DFT-PBE predicts that LiLaSn2O6 [I-42m] has a volume of 13.4 Å³ per atom.

DFT (LDA) predicts that AlBSb2 [P-3m1] has a calculated band gap of 0.00 eV.

DFT-PBE predicts that Zr6CN3 [R3] (+0.75% [0001] uniaxial strain) has a lattice constant a of 5.670 Å, a lattice constant c of 15.95 Å, a density of 6.746 g/cm³, a mean distance to the nearest neighbour of 2.279 Å, a shortest distance from Zr to its first shell of neighbours of 2.273 Å and a longest distance from Zr to its first shell of neighbours of 2.331 Å.

DFT-PBEsol predicts that Zr2CoNiIn [Cmmm] (-0.75% (001) biaxial strain) has a longest distance from Zr to its first shell of neighbours of 2.691 Å and a strain normal to the (001) plane of 0.858 %.